Relaxed structures from a DFT study of Si on Sb's site next to a vacancy of Sb in GaSb (F-43m)

They can include metastable forms and reference structures, such as a clean host or a free molecule. Learned potentials proposed many of the starting structures, and made any amorphous part.

A periodic cell (Ga128Sb126Si, charge +2), relaxed in HSE06:
255
Lattice="-12.2812 12.2812 12.2812 12.2812 -12.2812 12.2812 12.2812 12.2812 -12.2812" pbc="T T T"
Sb 7.684 10.751 -7.682
Ga 12.3 9.195 -6.16
Ga 9.214 6.139 -6.142
Ga 6.151 9.213 -6.139
Ga 9.256 12.251 -6.147
Sb 7.636 13.772 -4.66
Sb 4.606 4.606 -4.604
Sb 10.743 4.605 -4.603
Sb 16.89 4.607 -4.604
Sb 7.674 7.668 -4.607
Sb 13.821 7.67 -4.608
Sb 10.75 10.71 -4.611
Ga 3.07 3.073 -3.07
Ga 9.205 3.077 -3.065
Ga 15.355 3.075 -3.071
Ga 6.138 6.137 -3.067
Ga 12.281 6.14 -3.075
Ga 3.064 9.2 -3.061
Ga 9.204 9.191 -3.064
Ga 12.286 12.251 -3.116
Ga 6.08 18.415 -3.084
Ga 6.106 12.244 -3.049
Ga 8.876 15.019 -2.736
Sb 4.604 1.54 -1.533
Sb 10.745 1.544 -1.532
Sb 16.89 1.537 -1.539
Sb 1.54 4.605 -1.532
Sb 7.666 4.605 -1.527
Sb 13.815 4.606 -1.539
Sb 4.603 7.669 -1.533
Sb 10.746 7.668 -1.534
Sb 1.53 10.734 -1.527
Sb 7.672 10.731 -1.532
Sb 4.59 13.81 -1.531
Ga 3.071 0.013 0.008
Ga 9.212 0.013 0.003
Ga 15.362 0.006 0.001
Ga 0.011 3.056 -0.007
Ga 6.126 3.074 0.013
Ga 12.282 3.077 0.002
Ga 18.428 3.074 -0.009
Ga 3.073 6.138 0.01
Ga 9.206 6.137 0.001
Ga 15.344 6.148 -0.012
Ga 0.005 9.187 0.013
Ga 6.131 9.198 0.009
Ga 12.278 9.212 -0.012
Ga 9.189 12.244 0.034
Ga 3.059 12.266 0.011
Ga 6.099 15.325 0.04
Ga 3.06 18.419 0
Sb 4.606 -1.531 1.534
Sb 10.739 -1.519 1.548
Sb 16.892 -1.532 1.535
Sb 7.673 1.54 1.536
Sb 13.816 1.535 1.53
Sb 19.959 1.533 1.526
Sb -1.496 4.621 1.527
Sb 10.744 4.606 1.534
Sb 16.874 4.599 1.518
Sb 7.673 7.669 1.537
Sb 13.813 7.679 1.527
Sb 4.6 10.737 1.54
Sb 10.752 10.731 1.548
Sb -1.525 10.752 1.524
Sb 1.532 13.814 1.537
Sb 7.671 13.809 1.549
Sb 1.533 19.958 1.534
Sb 1.559 1.565 1.552
Sb 4.585 4.596 1.555
Sb 1.526 7.648 1.556
Sb 4.588 16.894 1.551
Ga 0.024 -0.012 3.03
Ga 18.391 6.161 3.031
Ga 9.21 -3.061 3.082
Ga 15.364 -3.06 3.08
Ga 6.131 0.013 3.068
Ga 12.287 0.011 3.078
Ga 18.43 0.005 3.067
Ga 9.209 3.073 3.07
Ga 15.344 3.075 3.066
Ga 0.132 5.991 3.13
Ga 6.129 6.138 3.066
Ga 12.274 6.145 3.062
Ga 3.072 9.186 3.068
Ga 9.2 9.2 3.076
Ga -0.001 12.28 3.074
Ga 6.129 12.266 3.081
Ga 12.277 12.282 3.075
Ga 3.059 15.342 3.081
Ga 9.199 15.339 3.095
Ga 0 18.417 3.064
Ga 6.14 18.419 3.08
Ga -3.062 21.49 3.066
Ga 2.982 3.172 3.158
Si 1.594 4.658 4.546
Sb -1.443 7.678 4.54
Sb 4.606 -4.604 4.606
Sb 10.744 -4.598 4.614
Sb 16.893 -4.602 4.608
Sb 1.542 -1.533 4.598
Sb 7.668 -1.524 4.605
Sb 13.816 -1.534 4.607
Sb -1.523 1.539 4.587
Sb 10.743 1.538 4.606
Sb 16.88 1.53 4.597
Sb 4.587 1.565 4.581
Sb 7.672 4.605 4.6
Sb 13.806 4.606 4.599
Sb 19.926 4.555 4.553
Sb 4.584 7.648 4.613
Sb 10.744 7.673 4.606
Sb 16.875 7.68 4.597
Sb -4.598 10.749 4.596
Sb 1.542 10.74 4.598
Sb 7.667 10.734 4.61
Sb -1.533 13.823 4.6
Sb 4.603 13.814 4.608
Sb 10.744 13.81 4.615
Sb -4.602 16.887 4.606
Sb 1.532 16.888 4.608
Sb 7.672 16.887 4.615
Sb -1.534 19.952 4.6
Ga 0.442 2.91 5.698
Ga -3.384 6.48 5.796
Ga 3.011 5.991 6.007
Ga 9.213 -6.141 6.146
Ga 15.358 -6.136 6.146
Ga 6.148 -3.073 6.136
Ga 12.284 -3.067 6.148
Ga 3.109 -0.012 6.115
Ga 9.214 -0.001 6.14
Ga 15.345 0.001 6.144
Ga 6.146 3.056 6.129
Ga 12.276 3.071 6.141
Ga 18.368 3.088 6.145
Ga 9.207 6.134 6.135
Ga 15.325 6.156 6.127
Ga 6.127 9.187 6.135
Ga 12.273 9.214 6.136
Ga -3.081 12.304 6.129
Ga 3.065 12.28 6.14
Ga 9.202 12.271 6.144
Ga 6.137 15.347 6.146
Ga -0.003 15.354 6.143
Ga 3.075 18.417 6.139
Ga -0.013 9.247 6.153
Sb 4.613 4.621 7.636
Sb 1.6 7.678 7.582
Sb 10.747 -7.676 7.677
Sb 7.678 -4.605 7.676
Sb 13.815 -4.608 7.677
Sb 4.616 -1.54 7.676
Sb 10.746 -1.536 7.676
Sb 16.873 -1.55 7.669
Sb 1.553 1.538 7.663
Sb 7.681 1.535 7.672
Sb 13.806 1.529 7.677
Sb 10.744 4.605 7.674
Sb 16.842 4.606 7.673
Sb -4.646 7.719 7.717
Sb 7.68 7.676 7.671
Sb 13.807 7.683 7.678
Sb 10.745 10.745 7.675
Sb -1.531 10.786 7.67
Sb 4.616 10.752 7.665
Sb -4.609 13.825 7.676
Sb 1.54 13.823 7.673
Sb 7.676 13.816 7.675
Ga 6.146 -6.14 9.21
Ga 12.286 -6.147 9.214
Ga 3.074 -3.073 9.201
Ga 9.214 -3.072 9.209
Ga 6.151 -0.001 9.204
Ga 12.277 -0.01 9.219
Ga 3.129 3.069 9.167
Ga 9.212 3.068 9.208
Ga 15.325 3.058 9.222
Ga 6.144 6.141 9.196
Ga 12.275 6.14 9.208
Ga 3.097 9.222 9.211
Ga 9.212 9.21 9.207
Ga 15.339 9.22 9.211
Ga -3.059 9.273 9.199
Ga -6.144 12.294 9.209
Ga 0.011 12.304 9.221
Ga 6.145 12.283 9.213
Ga 0.344 6.48 9.524
Sb 7.685 -7.674 10.746
Sb 4.606 -4.605 10.741
Sb 10.751 -4.606 10.741
Sb 1.54 -1.53 10.736
Sb 7.679 -1.536 10.742
Sb 4.614 1.533 10.743
Sb 10.746 1.534 10.745
Sb 7.675 4.607 10.736
Sb 13.806 4.606 10.749
Sb 4.619 7.677 10.742
Sb 10.745 7.676 10.743
Sb 1.543 10.749 10.738
Sb 7.679 10.746 10.742
Sb -1.482 1.491 10.785
Sb 1.587 4.555 10.776
Sb -4.654 4.656 10.793
Sb -7.687 7.686 10.752
Sb -1.577 7.719 10.785
Sb -10.746 10.757 10.753
Sb -4.612 10.758 10.752
Ga 9.226 -6.14 12.277
Ga 6.137 -3.064 12.27
Ga 3.072 0.004 12.272
Ga 9.208 0.002 12.276
Ga -0.005 3.088 12.333
Ga 6.149 3.074 12.274
Ga 12.275 3.066 12.284
Ga -3.057 6.134 12.341
Ga 9.21 6.141 12.275
Ga 3.109 6.162 12.311
Ga -6.143 9.216 12.282
Ga 6.151 9.218 12.284
Ga 12.285 9.208 12.273
Ga 0.025 9.251 12.317
Ga 9.217 12.281 12.27
Sb 7.679 -4.604 13.802
Sb 4.604 -1.532 13.809
Sb 1.543 1.53 13.822
Sb 7.678 1.537 13.812
Sb 4.622 4.599 13.828
Sb 10.743 4.606 13.812
Sb -4.613 7.686 13.827
Sb 1.543 7.68 13.827
Sb 7.68 7.677 13.814
Sb 10.745 10.741 13.805
Sb -1.533 4.606 13.86
Ga 9.254 -9.212 15.292
Ga 3.06 -3.06 15.338
Ga 9.21 -3.059 15.324
Ga 6.138 0.005 15.34
Ga 9.21 3.074 15.347
Ga -9.205 9.207 15.345
Ga 3.073 3.075 15.358
Ga 6.151 6.149 15.358
Ga 0.013 6.156 15.377
Sb 1.533 -1.534 16.886
Sb 4.609 1.535 16.886
Sb 1.541 4.606 16.895
Ga 6.104 -3.031 18.396
Ga 3.061 0.011 18.415
Ga -0.002 3.071 18.425
Ga 6.138 3.077 18.42
Sb 4.591 -1.519 19.963
Sb 1.534 1.538 19.959
Ga 0 -0.001 21.488
Ga -3.068 3.068 21.49
Sb -1.532 1.535 23.021

A periodic cell (Ga128Sb126Si), relaxed in r2SCAN:
255
Lattice="-12.2643 12.2643 12.2643 12.2643 -12.2643 12.2643 12.2643 12.2643 -12.2643" pbc="T T T"
Ga 12.264 12.246 -9.202
Ga 9.2 15.322 -9.202
Sb 7.671 10.725 -7.668
Sb 13.801 10.702 -7.685
Sb 10.728 13.786 -7.666
Sb 16.819 7.685 -7.634
Ga 6.128 9.217 -6.116
Ga 12.258 9.191 -6.141
Ga 9.185 12.266 -6.125
Sb 10.724 4.601 -4.595
Sb 16.856 4.593 -4.56
Sb 7.668 7.673 -4.602
Sb 13.79 7.655 -4.607
Sb 10.724 10.73 -4.601
Sb 4.595 10.76 -4.575
Sb 7.642 13.803 -4.591
Sb 4.593 16.858 -4.587
Ga 6.13 6.138 -3.07
Ga 12.254 6.135 -3.061
Ga 9.182 9.217 -3.057
Ga 15.319 9.191 -3.065
Ga 12.243 12.269 -3.061
Ga 15.314 3.05 -3.045
Ga 3.059 9.224 -3.047
Ga 6.101 12.32 -3.013
Ga 9.15 15.336 -3.041
Ga 3.071 21.415 -3.042
Sb 10.723 1.53 -1.532
Sb 16.865 1.522 -1.524
Sb 1.534 4.597 -1.531
Sb 7.657 4.601 -1.535
Sb 13.786 4.601 -1.524
Sb 19.934 4.592 -1.522
Sb 4.598 7.673 -1.535
Sb 10.715 7.677 -1.531
Sb 13.782 10.736 -1.533
Sb 1.547 10.768 -1.509
Sb 7.639 10.76 -1.521
Sb 10.699 13.81 -1.524
Sb 4.539 13.854 -1.468
Sb 1.588 16.804 -1.468
Sb 7.578 16.869 -1.509
Sb 4.604 19.844 -1.509
Sb 1.545 22.964 -1.524
Ga 6.12 3.065 -0.005
Ga 12.251 3.065 0.005
Ga 18.405 3.05 0.007
Ga 3.067 6.14 0.001
Ga 9.182 6.141 0.001
Ga 15.314 6.141 0.007
Ga 0.006 9.222 -0.004
Ga 6.102 9.227 0.009
Ga 12.213 9.242 0.004
Ga 9.065 12.388 0.021
Ga 0.123 21.33 0.021
Ga 2.952 12.382 0.102
Ga 0.118 15.217 0.103
Ga 5.649 15.789 0.076
Ga 3.524 17.915 0.076
Sb 1.531 1.525 1.532
Sb 7.654 1.531 1.528
Sb 13.795 1.532 1.53
Sb 19.954 1.503 1.528
Sb -1.529 4.595 1.534
Sb 4.595 4.6 1.538
Sb 10.718 4.605 1.533
Sb 16.865 4.601 1.532
Sb 1.539 7.678 1.529
Sb 7.648 7.681 1.531
Sb 13.766 7.691 1.528
Sb -1.5 10.764 1.543
Sb 4.556 10.772 1.518
Sb 10.653 10.802 1.523
Si 1.486 13.749 1.469
Sb 7.425 14.017 1.46
Sb -1.492 16.821 1.518
Sb 1.752 19.691 1.46
Sb -1.463 22.918 1.523
Ga 6.123 12.299 3.019
Ga 0.113 12.377 2.958
Ga 9.155 15.302 3.006
Ga 0.034 18.388 3.019
Ga 3.037 21.42 3.006
Ga 9.215 -3.049 3.086
Ga 6.122 -0.002 3.063
Ga 12.265 0.001 3.07
Ga 18.401 -0.007 3.064
Ga 3.059 3.064 3.069
Ga 9.187 3.065 3.062
Ga 15.33 3.066 3.065
Ga 0.01 6.137 3.055
Ga 6.135 6.135 3.071
Ga 12.257 6.137 3.064
Ga -3.045 9.22 3.057
Ga 3.072 9.215 3.068
Ga 9.186 9.213 3.062
Ga 15.322 9.2 3.062
Ga 12.245 12.264 3.062
Ga -3.049 15.336 3.068
Ga -3.052 21.451 3.063
Ga 2.679 14.943 3.156
Sb 10.736 -4.604 4.603
Sb 16.865 -4.593 4.608
Sb 7.66 -1.528 4.602
Sb 13.797 -1.542 4.591
Sb 4.596 1.531 4.603
Sb 10.722 1.533 4.591
Sb 16.865 1.53 4.593
Sb 1.523 4.598 4.604
Sb 7.671 4.601 4.608
Sb 13.794 4.601 4.593
Sb 19.928 4.593 4.591
Sb -1.525 7.668 4.584
Sb 4.597 7.668 4.598
Sb 10.724 7.671 4.596
Sb 16.857 7.664 4.591
Sb 13.785 10.728 4.599
Sb 1.515 10.756 4.567
Sb 7.647 10.757 4.575
Sb -1.509 13.779 4.566
Sb 4.578 13.791 4.587
Sb 10.702 13.802 4.579
Sb 1.527 16.843 4.586
Sb 7.685 16.819 4.631
Sb -4.596 16.861 4.598
Sb -1.508 19.912 4.575
Ga 15.328 -6.127 6.137
Ga 12.267 -3.063 6.14
Ga 3.058 -0.015 6.12
Ga 9.201 0.003 6.14
Ga 15.328 -0.006 6.123
Ga -0.018 3.063 6.14
Ga 6.137 3.064 6.137
Ga 12.258 3.065 6.123
Ga 18.383 3.075 6.132
Ga -3.057 6.131 6.109
Ga 3.066 6.131 6.129
Ga 9.216 6.129 6.148
Ga 15.339 6.119 6.132
Ga 0.002 9.212 6.112
Ga 6.135 9.206 6.121
Ga 12.265 9.186 6.139
Ga 3.046 12.24 6.138
Ga -3.052 12.267 6.112
Ga 9.191 12.258 6.123
Ga -0.025 15.311 6.138
Ga -3.059 18.4 6.121
Ga 9.213 -6.116 6.16
Ga 6.147 -3.052 6.16
Ga 6.084 15.328 6.151
Ga 3.063 18.349 6.151
Sb 13.777 1.514 7.636
Sb -4.584 7.68 7.62
Sb 10.736 -7.675 7.677
Sb 16.861 -7.666 7.664
Sb 7.663 -4.601 7.685
Sb 13.802 -4.589 7.676
Sb 4.589 -1.528 7.677
Sb 10.73 -1.534 7.669
Sb 1.522 1.524 7.661
Sb 7.675 1.538 7.676
Sb -1.561 4.598 7.678
Sb 4.598 4.598 7.664
Sb 10.76 4.596 7.689
Sb 13.802 7.642 7.673
Sb 1.528 7.67 7.653
Sb 7.672 7.668 7.663
Sb -7.667 10.704 7.678
Sb -1.532 10.733 7.658
Sb 4.601 10.724 7.669
Sb 10.729 10.725 7.664
Sb -4.595 13.793 7.653
Sb 1.527 13.791 7.67
Sb 7.654 13.791 7.657
Ga 6.132 -6.131 9.223
Ga 12.268 -6.124 9.205
Ga 9.204 -3.06 9.211
Ga 6.14 0.004 9.206
Ga 12.261 -0.003 9.207
Ga 15.294 3.03 9.177
Ga 3.064 3.059 9.191
Ga 9.224 3.06 9.217
Ga -0.004 6.131 9.186
Ga 6.138 6.13 9.194
Ga -6.099 6.166 9.155
Ga -3.068 9.197 9.181
Ga 3.061 9.189 9.198
Ga 9.217 9.182 9.208
Ga 12.268 12.243 9.203
Ga -6.133 12.261 9.186
Ga -0.007 12.258 9.202
Ga 6.134 12.254 9.204
Ga -3.076 15.326 9.198
Ga 9.19 15.319 9.2
Ga 12.319 6.102 9.252
Sb 4.592 -4.594 10.742
Sb 10.737 -4.595 10.74
Sb 7.669 -1.527 10.74
Sb 4.597 1.535 10.733
Sb 1.528 4.594 10.722
Sb 7.673 4.598 10.729
Sb 10.759 7.64 10.744
Sb -1.54 7.662 10.72
Sb 4.6 7.658 10.73
Sb -4.603 10.725 10.72
Sb 1.529 10.724 10.732
Sb 7.677 10.716 10.733
Sb -7.671 13.793 10.722
Sb 10.735 13.782 10.731
Sb 10.767 1.547 10.756
Ga -3.069 6.097 12.225
Ga -6.168 9.196 12.225
Ga 12.264 -9.203 12.262
Ga 9.204 -6.13 12.269
Ga 6.134 -3.059 12.269
Ga 3.061 0 12.262
Ga 9.222 0.006 12.261
Ga -0.009 3.066 12.26
Ga 6.139 3.068 12.265
Ga 3.065 6.12 12.26
Ga 9.226 6.102 12.274
Ga -0.006 9.187 12.261
Ga 6.141 9.182 12.266
Ga 9.241 12.214 12.268
Ga -9.199 12.256 12.26
Ga -3.078 12.259 12.261
Ga 3.064 12.251 12.27
Sb -4.569 7.696 13.743
Sb 7.676 -4.588 13.797
Sb 4.595 -1.529 13.798
Sb 1.524 1.532 13.797
Sb 7.678 1.539 13.793
Sb -1.544 4.597 13.795
Sb 4.6 4.596 13.802
Sb 7.681 7.648 13.795
Sb 1.531 7.654 13.792
Sb -7.667 10.721 13.795
Sb -1.53 10.734 13.79
Sb 4.604 10.719 13.797
Ga 6.138 -6.126 15.326
Ga 6.137 0.011 15.319
Ga 3.063 3.059 15.333
Ga -0.002 6.123 15.327
Ga 6.135 6.135 15.336
Ga 3.065 9.188 15.326
Ga -5.886 6.379 15.566
Sb 7.668 -1.524 16.849
Sb 4.597 1.524 16.869
Sb 1.531 4.596 16.867
Ga 6.131 -3.056 18.373
Ga 3.063 -0.017 18.404
Ga -0.015 3.059 18.384
Ga 6.131 3.066 18.394
Sb 1.524 1.522 19.926
Ga 3.058 3.064 21.455

A periodic cell (Ga128Sb126Si), relaxed in r2SCAN:
255
Lattice="-12.2643 12.2643 12.2643 12.2643 -12.2643 12.2643 12.2643 12.2643 -12.2643" pbc="T T T"
Ga 9.198 9.21 -9.19
Sb 10.727 7.671 -7.658
Sb 7.671 10.755 -7.661
Ga 9.194 6.137 -6.126
Ga 15.329 6.133 -6.132
Ga 6.138 9.215 -6.13
Ga 12.267 9.208 -6.132
Ga 9.194 12.296 -6.112
Sb 4.596 4.6 -4.598
Sb 10.731 4.6 -4.597
Sb 16.864 4.601 -4.597
Sb 7.66 7.671 -4.595
Sb 13.798 7.67 -4.599
Sb 10.732 10.746 -4.606
Sb 4.616 10.76 -4.598
Sb 7.699 13.888 -4.611
Sb 4.605 16.865 -4.602
Ga 3.06 3.072 -3.061
Ga 9.185 3.068 -3.069
Ga 15.328 3.067 -3.068
Ga 6.123 6.138 -3.06
Ga 12.267 6.137 -3.063
Ga 3.078 9.214 -3.061
Ga 9.2 9.211 -3.074
Ga 6.164 12.316 -3.076
Ga 6.089 18.434 -3.031
Sb 7.674 10.761 -1.552
Sb 4.595 1.536 -1.533
Sb 16.865 1.538 -1.533
Sb 1.534 4.603 -1.52
Sb 7.653 4.601 -1.527
Sb 13.804 4.602 -1.528
Sb 4.592 7.671 -1.523
Sb 10.73 7.675 -1.539
Sb 1.526 10.719 -1.516
Sb 4.593 13.806 -1.544
Sb 4.552 19.949 -1.517
Ga 9.218 12.393 -0.131
Ga 3.06 0.02 0.014
Ga 21.461 0.011 0.003
Ga -0.005 3.07 0.017
Ga 6.113 3.071 0.014
Ga 12.256 3.068 -0.01
Ga 18.398 3.071 0.006
Ga 3.056 6.141 0.03
Ga 9.195 6.139 -0.007
Ga 15.341 6.136 0.014
Ga 0.004 9.172 0.035
Ga 6.137 9.217 -0.01
Ga 12.26 9.225 -0.017
Ga 3.066 12.263 -0.003
Ga -0.005 15.321 0.004
Ga 6.156 15.337 -0.047
Ga 3.044 18.395 0.008
Sb 4.594 -1.525 1.535
Sb 10.722 -1.529 1.533
Sb 22.992 -1.528 1.532
Sb 7.663 1.535 1.528
Sb 13.786 1.532 1.519
Sb 19.929 1.54 1.541
Sb 10.728 4.604 1.525
Sb 7.664 7.676 1.521
Sb 13.791 7.68 1.523
Sb 4.594 10.73 1.531
Sb 10.718 10.807 1.456
Sb 1.527 13.786 1.536
Sb 7.672 13.813 1.503
Sb 4.611 16.863 1.507
Sb 1.52 19.932 1.541
Sb 1.552 1.57 1.557
Sb -1.498 4.611 1.574
Sb 4.573 4.592 1.56
Sb 16.88 4.601 1.557
Sb 1.499 7.626 1.589
Sb -1.542 10.65 1.608
Ga 0.016 0.007 3.046
Ga 9.198 9.244 3.015
Ga 6.135 12.269 3.045
Ga 3.065 -3.064 3.065
Ga 15.335 -3.061 3.07
Ga 6.121 0.015 3.065
Ga 12.264 0.002 3.065
Ga 18.39 0.007 3.066
Ga -3.069 3.087 3.067
Ga 9.196 3.07 3.059
Ga 15.312 3.069 3.055
Ga 6.122 6.142 3.057
Ga 12.259 6.143 3.057
Ga 3.062 9.178 3.06
Ga -0.003 12.241 3.073
Ga -3.066 15.326 3.07
Ga 3.073 15.327 3.05
Ga -0.01 18.398 3.072
Ga 6.126 18.393 3.061
Ga 2.965 3.173 3.173
Ga 0.089 6.014 3.215
Ga -3.03 9.051 3.197
Sb 16.868 -4.592 4.604
Sb 1.536 -1.525 4.598
Sb 7.658 -1.527 4.595
Sb 13.786 -1.541 4.599
Sb -1.526 1.549 4.594
Sb 10.726 1.533 4.595
Sb 16.822 1.519 4.582
Sb 4.585 1.567 4.577
Sb 7.663 4.604 4.589
Sb 13.786 4.605 4.595
Si 1.581 4.65 4.552
Sb 4.573 7.639 4.606
Sb 10.722 7.693 4.569
Sb 16.859 7.656 4.605
Sb -4.581 10.693 4.611
Sb 1.513 10.692 4.604
Sb 7.658 10.734 4.585
Sb -1.533 13.789 4.6
Sb 4.593 13.788 4.59
Sb 10.728 13.798 4.592
Sb -4.599 16.862 4.602
Sb 1.537 16.863 4.592
Sb 7.659 16.858 4.596
Sb 4.597 19.929 4.597
Sb -4.565 4.58 4.673
Sb -1.563 7.406 4.802
Ga 0.385 2.963 5.74
Ga 2.993 5.984 6.002
Ga 15.331 -6.129 6.133
Ga 6.135 -3.069 6.128
Ga 12.258 -3.075 6.133
Ga 3.098 0.003 6.112
Ga 9.201 -0.007 6.132
Ga 15.313 -0.006 6.134
Ga 18.362 3.035 6.096
Ga 6.141 3.056 6.125
Ga 12.26 3.065 6.13
Ga 9.199 6.141 6.112
Ga 15.324 6.125 6.141
Ga -0.053 9.145 6.117
Ga -6.109 9.156 6.136
Ga 6.121 9.181 6.113
Ga 12.257 9.202 6.122
Ga 3.049 12.245 6.121
Ga -3.068 12.255 6.134
Ga 9.192 12.264 6.125
Ga -0.001 15.329 6.128
Ga 6.122 15.324 6.129
Ga -2.974 5.693 6.575
Sb 1.541 1.549 7.645
Sb 4.606 4.615 7.624
Sb 1.585 7.648 7.583
Sb 10.736 -7.665 7.666
Sb 7.666 -4.602 7.667
Sb 13.804 -4.592 7.668
Sb 4.607 -1.534 7.668
Sb 10.731 -1.54 7.669
Sb 7.672 1.528 7.665
Sb 13.786 1.53 7.671
Sb 10.726 4.6 7.662
Sb -4.578 7.587 7.675
Sb 7.671 7.671 7.655
Sb 13.787 7.67 7.662
Sb -7.653 10.708 7.665
Sb -1.533 10.72 7.663
Sb 4.604 10.73 7.652
Sb 10.73 10.737 7.66
Sb -4.606 13.794 7.659
Sb 1.534 13.795 7.66
Sb 7.663 13.8 7.662
Ga -2.975 3.569 8.708
Ga 9.193 -9.192 9.202
Ga 6.131 -6.128 9.206
Ga 12.271 -6.131 9.206
Ga 9.203 -3.076 9.205
Ga 3.055 -3.048 9.2
Ga 6.144 -0.005 9.203
Ga 12.262 -0.01 9.21
Ga -0.048 0.067 9.189
Ga 3.112 3.069 9.154
Ga 9.203 3.051 9.208
Ga 15.325 3.077 9.187
Ga 6.137 6.129 9.178
Ga 12.258 6.133 9.197
Ga -3.103 9.201 9.167
Ga 3.083 9.191 9.195
Ga 9.199 9.204 9.194
Ga 15.306 9.216 9.2
Ga -6.141 12.264 9.195
Ga -0.005 12.263 9.189
Ga 6.131 12.266 9.199
Ga 0.248 6.389 9.433
Sb -1.615 1.77 10.494
Sb -4.577 4.611 10.648
Sb 10.728 -10.719 10.735
Sb 7.671 -7.657 10.744
Sb 4.595 -4.589 10.738
Sb 10.735 -4.605 10.743
Sb 1.509 -1.491 10.707
Sb 7.671 -1.546 10.744
Sb 4.603 1.531 10.728
Sb 1.568 4.556 10.745
Sb 7.665 4.597 10.726
Sb 13.786 4.595 10.731
Sb 4.618 7.664 10.725
Sb 10.727 7.669 10.731
Sb -4.611 10.728 10.729
Sb 1.537 10.728 10.716
Sb 7.669 10.737 10.73
Sb -1.54 13.796 10.721
Sb 10.724 1.503 10.759
Sb -1.584 7.694 10.757
Ga -0.055 3.046 12.22
Ga 9.221 -6.145 12.293
Ga 6.142 -3.077 12.283
Ga 9.206 -0.052 12.313
Ga 3.061 0.002 12.258
Ga 6.142 3.057 12.262
Ga -3.105 6.103 12.263
Ga 3.092 6.149 12.275
Ga 9.197 6.133 12.264
Ga -6.15 9.201 12.264
Ga 0.018 9.216 12.278
Ga 6.141 9.204 12.267
Ga 12.262 9.203 12.264
Ga -3.074 12.264 12.255
Ga 3.069 12.264 12.26
Sb 7.679 -4.619 13.825
Sb 4.598 -1.535 13.796
Sb 1.512 1.541 13.768
Sb 7.669 1.519 13.806
Sb -1.535 4.602 13.787
Sb 4.609 4.591 13.801
Sb 10.727 4.597 13.799
Sb -4.611 7.667 13.792
Sb 1.536 7.662 13.802
Sb 7.67 7.67 13.802
Sb 4.6 10.732 13.794
Ga 3.066 -3.068 15.33
Ga -0.006 0.005 15.312
Ga 6.143 -0.023 15.337
Ga -3.069 3.069 15.322
Ga 3.055 3.06 15.317
Ga -0.005 6.127 15.33
Ga 6.136 6.139 15.335
Ga -3.076 9.196 15.328
Ga 6.164 -6.14 15.377
Sb 1.528 -1.53 16.853
Sb 4.598 1.522 16.854
Sb 1.534 4.598 16.862
Sb -1.542 7.66 16.861
Ga 3.073 -0.013 18.394
Ga 0.001 3.06 18.394
Ga 6.123 3.065 18.392
Ga -3.07 6.124 18.396
Sb 1.539 1.528 19.929
Ga -0.01 0.011 21.463
Sb 1.522 -1.512 23.004
